Computed values

Formula; Symmetry; Case; Theory; Result
α-Zr; -; (0001) biaxial strain, ε = -1.2%; PET-MAD-S 1.6 (machine-learned potential); "strain energy 3.691 meV atom⁻¹; average in-plane stress (tensile positive) -2.083 GPa"
Ag1 Au2 Cu1 Na12 O8; Amm2, No. 38; biaxially strained by -3% in the (001) plane, cell otherwise fixed; PET-OMat-S (machine-learned potential); "strain energy 11.09 meV atom⁻¹; average in-plane stress (tensile positive) -3.476 GPa"
Se1 Sn1; -; nanosheet, in-plane ε_xx = ε_yy = -0.75%; PET-OMat-S (machine-learned potential); "strain energy 1.281 meV atom⁻¹; average in-plane stress (tensile positive) -0.599 N/m"
MoSTe; R3m; +1.2% biaxial strain in the (0001) plane; PBE+D3(BJ); "strain energy 3.709 meV atom⁻¹; average in-plane stress (tensile positive) 2.388 GPa"